{"formula": "NbMoN2", "sg": "P-6m2, No. 187", "xc": "PET-OMAD-S (machine-learned potential)", "atomic volume [Å3/atom]": 10.1}